* tetragonal V2MoRu3 (P4/mmm), neutral vanadium on the ruthenium site (14-fold site), 24-atom supercell, referenced to the pure elements: PBEsol defect formation energy -0.62 eV
* palmierite-type Sr3V2O8, In_{Sr} center (10-fold site), 16.7% In substitution: PBEsol (remark: doubtful) net spin magnetization integrated over the cell 0.124 Bohr magnetons, maximum atom-resolved spin moment 0.030 Bohr magnetons